Simulation summary

Ce3Al (space group P63/mmc) by r²SCAN → spin moment at the Ce site 0.79 μB
haydeeite (Cu₃Mg(OH)₆Cl₂) by SCAN → spin moment at the Cu site 0.71 μB